Calculated properties

Within r2SCAN meta-GGA, a neutral Ga vacancy (site 3 of 3) in Nb2Ga3Al3 [P-4m2] (32-atom cell) is found to have an average outward displacement of the defect's nearest neighbors of -0.056 Å and a largest displacement of a host atom of 0.127 Å. Ca2Pd6Ga [C2/m] was studied in r2SCAN+rVV10, where its formation enthalpy equals -0.65 eV per atom. Within HISS, the (10-10) surface of VIrGa [P-62m] (6.2 Å film) (remark: doubtful: the cells may be in different spin or electronic states, so their differences needn't come from the stated change) is found to have an electron work function of 4.31 eV. Within DFT (PBEsol), the point defect F(O) (site 2 of 3) in CsTaP₂O₈ [C2/m] (1 in 24) is found to have a theoretical largest spacing between adjacent energy levels near the Fermi level of 3.477 eV and a theoretical gap between the highest occupied and lowest unoccupied levels of 0.000 eV. Within r2SCAN meta-GGA, zeta′-Au₅Sn is found to have a D(E) averaged from about 0.4 eV below to about 0.4 eV above EF of 0.276 states/eV per atom. Within r2SCAN+rVV10, TaNb15 [Cmmm] is found to have a D(E) averaged from about 0.4 eV below to about 0.4 eV above EF of 1.368 states/eV per atom. Within HSE06 hybrid DFT, the point defect Pb(In) in MnPd₆In [P4/mmm] (1 in 4) is found to have a D(E) averaged from about 0.4 eV below to about 0.4 eV above EF of 0.452 states/eV per atom, a spin polarization near EF of -28.64 %, a net spin magnetization integrated over the cell of 20.89 μB and a maximum spin magnetic moment on a single atom of 4.467 μB. Within HSE06 hybrid DFT, Sn substituting for Pd in PdBiSe [P213] (1 in 8) is found to have a D(E) averaged from about 0.4 eV below to about 0.4 eV above EF of 0.266 states/eV per atom. A (001) thin film of Hf₂Sn (about 14 Å thick, with Zr for the outermost Hf) was studied in DFT (PBEsol), where its D(E) averaged from about 0.2 eV below to about 0.2 eV above EF equals 1.473 states/eV per atom. The point defect C(N) (next to 3 Al and 1 In) in ordered In₀.₂Al₀.₈N [I-4] (1 in 20) was studied in r2SCAN meta-GGA, where its length of lattice vector a equals 7.095 Å, its unit-cell edge length c equals 4.525 Å, its mean dopant-site bond length (CN = 4) equals 2.023 Å and its volumetric strain based on volume per atom equals 0.903 %. The (101) surface plane of Ti₅Rh₄Pt [P4/mmm] (11.4 Å film) was studied in r2SCAN meta-GGA, where its mean nearest-neighbor separation equals 2.587 Å, its slab thickness d between the centres of the outermost atoms equals 10.57 Å and its minimum interatomic distance equals 2.495 Å. Within r2SCAN meta-GGA, the (100) surface plane of UPtGe [Imm2] (4.3 Å film) is found to have a magnetization M of 0.98 Bohr magnetons per atom. Within HSEsol, the (001) surface of RbInPo [Cmcm] (5.5 Å film) is found to have a theoretical energy band gap of 1.38 eV. Within r2SCAN meta-GGA, the point defect V(Al)[0] (next to 4 Al, 9 Co and 1 Cu) in Co₃CuAl₂ [P4mm] (24-atom cell) is found to have a D(E) averaged from about 0.4 eV below to about 0.4 eV above EF of 0.701 states/eV per atom, a spin polarization near EF of -53.65 %, a net spin magnetization integrated over the cell of 17.22 μB and a maximum spin magnetic moment on a single atom of 1.706 μB. The point defect Bi(Sn) in SnTiNb₂S₈ [C2] (1 in 4) was studied in r2SCAN+D3(BJ), where its substitution energy equals 0.65 eV. LuPb₂ [I4/mmm] was studied in HSE06 hybrid DFT, where its D(E) averaged from about 0.2 eV below to about 0.2 eV above EF equals 0.708 states/eV per atom and its average band velocity magnitude at EF equals 8.028 10⁵ m/s.